First-principles data

With AM05, we obtain for BaSrTi2O6 in Fm-3m (remark: doubtful: the cell and its end members may not have kept one structure) a ΔH$_{mix}$ relative to SrTiO$_3$ (Pm$\bar{3}$m) and BaTiO$_3$ (Pm$\bar{3}$m) of 6.208 meV atom⁻¹.